Calculated properties

According to HSE06-D3(BJ)//r²SCAN+rVV10 with a CCSD(T) cluster correction, the etch step (*Si)Si(OH)3 + H2O(g) → *SiH + Si(OH)4(g) (H2O breaking the last Si-Si back bond; once the site has reacted with 2 H2O) on Si(110) with a monolayer of H (one on each outermost Si atom) (cell area 1.25 nm²) (remark: r2SCAN+rVV10 missed its lab check on barriers; may include the relief of strain in an etched pit) has a reverse activation barrier with respect to the adsorbed final state of 3.64 eV.